optB86b-vdW run on CdGeSe₃ in R3m (remark: doubtful: it includes the strain energy of another functional's geometry) finished: E_f = -0.2 eV atom⁻¹
GGA-PBEsol run on PdPtTe₂ in P2₁/m finished: average DOS within approximately ±0.2 eV of the Fermi level = 0.517 states/eV per atom
GGA-PBEsol run on (11-20)-oriented ordered Hg₀.₅Zn₀.₅Se₀.₅Te₀.₅ surface in P3m1, thickness t = 4.3 Å finished: VBM depth below vacuum = 5.6 eV
GGA-PBE run on NbVC in P3m1 (remark: without LO-TO splitting) finished: highest phonon wavenumber at q = 0 (without LO–TO splitting) = 635 cm-1
r2SCAN meta-GGA run on Hf₂Ti₄C₃N₃ in C2, N-site S (site 2 of 3), sublattice concentration 1/9 (remark: doubtful) finished: substitution energy E_sub = 2.1 eV
GGA-PBEsol run on ordered Mg₀.₅Zn₀.₅O in R3m, neutral missing Mg atom, 28-atom host supercell finished: total spin moment m_s of the cell = 2 μB, maximum local spin moment = 0.381 μB
PET-OMat-S (machine-learned potential) run on Mg₂AgSn₂ in I4₁/amd finished: atomic volume = 24 Å^3/atom
DFT-LDA run on Sc2VN3 in P-3m1, (10-10) surface, 7.9 Å film finished: surface energy per unit area = 2.9 J m⁻²
HSEsol run on CaCl2-type GeO₂ in Pnnm, biaxially strained by -1% in the (100) plane finished: calculated widest DOS gap near the Fermi level E_F = 3.599 eV, calculated E_LUMO − E_HOMO = 3.599 eV; vs observed: unstrained GeO2 (rutile, P42/mnm): optical gap = 5.35 eV (direct-allowed transition)
GGA-PBEsol run on ZrTaC₂ in R-3m finished: average DOS within approximately ±0.4 eV of the Fermi level = 0.277 states/eV per atom
PBE+D3(BJ) run on TiMoS₄ in P-6m2, neutral Mo on the Ti site, relative to the pure elements, supercell of 24 atoms finished: E_f = 1.4 eV
GGA-PBE run on MoSn₃S₈ in R-3m finished: a = 7.499 Å, lattice parameter c = 17.77 Å
r2SCAN meta-GGA run on PtPdGeSi in P21/m finished: average DOS within approximately ±0.2 eV of the Fermi level = 0.241 states/eV per atom
PET-OMat-S (machine-learned potential) run on ordered Zr₀.₂₅Ti₀.₇₅Li in I4mm finished: E_f = 0.1 eV atom⁻¹
SevenNet-0 (machine-learned potential) run on Sc2O3 in P-3m1, (0001) surface, 16.7 Å film finished: surface energy per unit area = 0.4 J m⁻²
GGA-PBE run on (110)-oriented VTaC₂ surface in P4/mmm, thickness t = 6.5 Å finished: average DOS within approximately ±0.2 eV of the Fermi level = 0.661 states/eV per atom
GGA-PBEsol run on (100)-oriented ordered In₀.₂Ga₀.₈As surface in I-4, thickness t = 9.1 Å finished: electron affinity = 4.1 eV
PBE+D3(BJ) run on O1-NiO2 in P-3m1, neutral O vacancy, under -0.5% of biaxial strain in the (0001) plane, 27-atom cell finished: average outward displacement of the defect's nearest neighbors = -0.011 Å, maximum host-atom displacement Δr_max = 0.038 Å
MACE-MPA-0 (machine-learned potential) run on (0001)-oriented Sm surface in R-3m, thickness t = 6.1 Å finished: surface energy per unit area = 0.7 J m⁻²
PBE+D3(BJ) run on HfVSe4 in P2/m finished: mean interlayer distance = 5.922 Å
GGA-PBEsol run on YF3 in P-3m1, (10-10) surface, 17.0 Å film finished: electron affinity = 1.8 eV
GGA-PBE run on (11-20)-oriented Ga₂AlP₃ surface in P3m1, thickness t = 3.8 Å (remark: doubtful: it includes the strain energy of another functional's geometry) finished: surface energy per unit area = 0.7 J m⁻²
MACE-MPA-0 (machine-learned potential) run on (11-20)-oriented ordered Zr₀.₅Ti₀.₅N surface in R-3m, thickness t = 6.3 Å finished: surface energy per unit area = 2.4 J m⁻²
HSE06 hybrid DFT run on zinc-blende AlP in F-43m, (110) surface, 7.8 Å film finished: calculated minimum direct band gap = 2.566 eV; vs observed: bulk AlP (zincblende, F-43m): smallest direct gap = 3.62 eV (300 K, excitonic gap, photoluminescence)